Calculated properties

According to r²SCAN+D3(BJ), CuGaSeTe (R3m) (remark: without LO-TO splitting) has a highest optical phonon frequency at Γ of 246 cm-1.